hybrid DFT (HSE06) predicts that Pb2Ti4O9F2 [C2/m] has a computed smallest direct gap of 4.09 eV.

hybrid DFT (HSE06) predicts that Sr2GeO4 [P-3m1] has a computed smallest direct gap of 4.46 eV and a computed band gap in the presence of spin-orbit coupling of 4.19 eV.